Simulation summary

| Formula | Space group | Case | Method | Result |
|---|---|---|---|---|
| Ru7B3 | P6_3mc | - | PBEsol | density of states within about 0.4 eV of the Fermi level 0.859 states/eV per atom |
| FeCoNi2 | Pmm2 | under biaxial strain of -3% in the (001) plane | PBE | net magnetic moment 1.34 μB/atom |
| Ti4Ru5Ni | P4/mmm | under biaxial strain of -1.5% in the (110) plane | PBEsol | density of states within about 0.2 eV of the Fermi level 0.787 states/eV per atom; spin polarisation near the Fermi level -10.25 %; largest spin moment on one atom 0.541 μB; energy relative to the unstrained cell 8.628 meV/atom; mean in-plane stress, positive in tension -6.882 GPa |
| AlGa3N4 | P3m1 | -2.25% uniaxial strain along [11-20] | PET-OMAD-S (machine-learned potential) | energy relative to the unstrained cell 5.067 meV/atom; uniaxial stress, positive in tension -6.480 GPa |